DFT results

- TiNiGeSi (Pmn21), (100) surface, 7.6 Å film: DFT (PBE) density of states within about 0.2 eV of the Fermi energy 0.487 states/eV per atom